DFT results

Crystal & Space group & Theory & Result \\
\hline
Ho4Ir7Ge6 & Im-3m, no. 229 & r2SCAN & interband ε2 (0.5 eV) 27; interband ε2 (0.75 eV) 17; interband ε2 (1 eV) 5.9; interband ε2 (1.25 eV) 8.5; interband ε2 (1.5 eV) 11; interband ε2 (2 eV) 16 \\
Ag2GaAl & C2/c, no. 15 & r2SCAN & interband ε2 (3 eV) 13; interband ε2 (5 eV) 3.2 \\
Sr6RhPt & P-31c & r2SCAN & interband ε2 (3 eV) 4.2; interband ε2 (5 eV) 2.6 \\
Pd3Pb & Pm-3m, no. 221 & r2SCAN & interband ε2 (0.5 eV) 32; interband ε2 (0.75 eV) 36; interband ε2 (1 eV) 36; interband ε2 (1.25 eV) 45; interband ε2 (1.5 eV) 70; interband ε2 (2 eV) 34 \\